DFT results

tantalum niobium nitride (Ta5Nb3N8) (Amm2) was studied in optB88-vdW (remark: doubtful: it includes the strain energy of another functional's geometry), where its ΔE_mix vs. P63/mmc NbN and P63/mmc TaN equals -3.053 meV per atom.